TM run on Hf3Y5As8 (R-3m) finished: density of states within about 0.4 eV of the Fermi energy = 0.311 states/eV per atom
LDA run on HfTiSe4 (P2/m), Ta substituting for Ti, 1 in 4 finished: density of states within about 0.4 eV of the Fermi energy = 0.365 states/eV per atom
vdW-DF-cx run on L12 Rh3Nb, rhodium-site silicon (Si_Rh), x_Si = 16.7% finished: density of states within about 0.4 eV of the Fermi energy = 0.826 states/eV per atom
PBEsol run on PdNi7 (P4/mmm), Au substituting for Pd, 25% Au finished: density of states within about 0.4 eV of the Fermi energy = 1.499 states/eV per atom, DOS spin polarization near E_F = -63.83 %, M_tot per cell = 18.35 μB, highest spin moment of any atom = 0.694 μB
r²SCAN run on Ga3Rh4Cr (R-3m) finished: density of states within about 0.4 eV of the Fermi energy = 0.426 states/eV per atom, DOS spin polarization near E_F = 57.40 %, highest spin moment of any atom = 3.181 μB
r²SCAN run on AlTa4C3 (P63/mmc), tantalum-site titanium (Ti_Ta) (6-fold site), x_Ti = 12.5% finished: density of states within about 0.4 eV of the Fermi energy = 0.244 states/eV per atom
r²SCAN run on Ni5Pd2Fe (I4/mmm) finished: density of states within about 0.4 eV of the Fermi energy = 0.780 states/eV per atom, DOS spin polarization near E_F = -56.85 %, highest spin moment of any atom = 3.202 μB
r2SCAN+SOC run on PdZrHfMg (P4mm) finished: density of states within about 0.4 eV of the Fermi energy = 0.543 states/eV per atom
r2SCAN+SOC run on Ag7MgBa2 (P-4m2) finished: density of states within about 0.4 eV of the Fermi energy = 0.375 states/eV per atom
r2SCAN+D3(BJ)-ATM run on ZrCd3 (Pm-3m), neutral Cd-on-Zr antisite, 32-atom cell finished: density of states within about 0.4 eV of the Fermi energy = 0.650 states/eV per atom
LDA run on Cu3AgLa2As4 (C222), arsenic-site germanium (Ge_As) (site 2 of 3), 1 in every 12 substituted finished: density of states within about 0.4 eV of the Fermi energy = 0.213 states/eV per atom
HSE06 run on Sn2Si6C5Ge3 (Pm), neutral silicon monovacancy (V_Si) (site 6 of 6), periodic cell with 32 atoms finished: density of states within about 0.4 eV of the Fermi energy = 0.104 states/eV per atom
optB86b-vdW run on sudovikovite (PtSe2), neutral platinum self-interstitial (Pt_i), periodic cell with 27 atoms finished: density of states within about 0.4 eV of the Fermi energy = 0.357 states/eV per atom
r²SCAN run on Al2CuHf (P4/mmm), neutral copper monovacancy (V_Cu), periodic cell with 32 atoms finished: density of states within about 0.4 eV of the Fermi energy = 0.365 states/eV per atom
SG4 run on ZrTiCN (R3m) finished: density of states within about 0.4 eV of the Fermi energy = 0.300 states/eV per atom
rVV10 run on CoSe (P-3m1), neutral selenium monovacancy (V_Se), periodic cell with 36 atoms finished: density of states within about 0.4 eV of the Fermi energy = 1.064 states/eV per atom, DOS spin polarization near E_F = -3.31 %, M_tot per cell = 2.44 μB, highest spin moment of any atom = 1.663 μB
r2SCAN+SOC run on Pd2Pt13Al (P4/mmm), well-separated dopants finished: density of states within about 0.4 eV of the Fermi energy = 1.133 states/eV per atom
TM run on TiNiAl5 (R3m), Ta substituting for Ti, 1 in 4 finished: density of states within about 0.4 eV of the Fermi energy = 0.503 states/eV per atom
rSCAN run on Pd2Ta3 (I4/mmm), neutral tantalum monovacancy (V_Ta) (next to 5 Pd and 9 Ta), periodic cell with 25 atoms finished: density of states within about 0.4 eV of the Fermi energy = 0.746 states/eV per atom
LDA run on V4CP2N (P-3m1), nitrogen-site sulfur (S_N), 1 in every 4 substituted finished: density of states within about 0.4 eV of the Fermi energy = 0.593 states/eV per atom
SOGGA11 run on Al2Cu2PtIrTi2 (P-4m2) finished: density of states within about 0.4 eV of the Fermi energy = 0.533 states/eV per atom
r2SCAN+rVV10 run on Al2W3Zr3C4 (P3m1), neutral aluminum monovacancy (V_Al) (next to 6 Al, 3 W and 3 Zr), periodic cell with 48 atoms finished: density of states within about 0.4 eV of the Fermi energy = 0.471 states/eV per atom
BEEF-vdW run on Ga3Hf (Fmmm) finished: density of states within about 0.4 eV of the Fermi energy = 0.299 states/eV per atom
SCAN run on HfSb3 (Cmcm) finished: density of states within about 0.4 eV of the Fermi energy = 0.387 states/eV per atom